Calculated properties

## WC-type niobium mononitride, uniaxially strained by +3% along [1-100], zero transverse strain
PBEsol results
frequency of the lowest Γ-point optical mode (negative values denote imaginary frequencies): 499.1 1/cm

## ZrGeO$_4$ (zirconium germanate) (P-42$_1$m)
SevenNet-l3i5 (machine-learned potential) results
frequency of the lowest Γ-point optical mode (negative values denote imaginary frequencies): 111.8 1/cm

## ordered Cd$_{0.5}$Hg$_{0.5}$S$_{0.5}$Se$_{0.5}$ (R3m), uniaxially strained by -1.5% along [0001]
Stillinger-Weber (force field) results
frequency of the lowest Γ-point optical mode (negative values denote imaginary frequencies): 65.01 1/cm

## Na5LiS6 (Amm2)
PBEsol results
frequency of the lowest Γ-point optical mode (negative values denote imaginary frequencies): -75.87 1/cm

## Ag2 In1 Sn1 (P3m1)
SevenNet-0 (machine-learned potential) results
frequency of the lowest Γ-point optical mode (negative values denote imaginary frequencies): 17.72 1/cm

## Sn2 Te3 Zn1 (P-3m1)
PET-MAD-S 1.6 (machine-learned potential) results
frequency of the lowest Γ-point optical mode (negative values denote imaginary frequencies): -52.18 1/cm

## ordered AgIn$_{0.5}$Ga$_{0.5}$O$_2$ (C2/m)
MACE-MPA-0 (machine-learned potential) results
frequency of the lowest Γ-point optical mode (negative values denote imaginary frequencies): 69.47 1/cm

## ordered Ga$_{0.75}$Al$_{0.25}$Sb$_{0.5}$As$_{0.5}$ (Cm)
PBE results
frequency of the lowest Γ-point optical mode (negative values denote imaginary frequencies): 49.40 1/cm

## ZrTi2NiSi4 (Pmm2)
PET-OMat-S (machine-learned potential) results
frequency of the lowest Γ-point optical mode (negative values denote imaginary frequencies): 28.74 1/cm

## In2 La1 Sn1 (P4/mmm)
PET-MAD-S 1.6 (machine-learned potential) results
frequency of the lowest Γ-point optical mode (negative values denote imaginary frequencies): 42.64 1/cm

## ThO2 (P42/mnm)
r²SCAN results
frequency of the lowest Γ-point optical mode (negative values denote imaginary frequencies): 67.03 1/cm
mean high-frequency relative permittivity: 4.012
n$_{avg}$ (long-wavelength limit, mean over directions): 2.003
signed birefringence (n$_ε$ − n$_ω$): 0.112
measured: ThO2 (Fm-3m): electronic permittivity 4.3 (square of refractive index above lattice frequencies), refractive index 2.2 (visible spectrum)

## WMoS2Se2 (P-6m2)
LDA results
frequency of the lowest Γ-point optical mode (negative values denote imaginary frequencies): 31.62 1/cm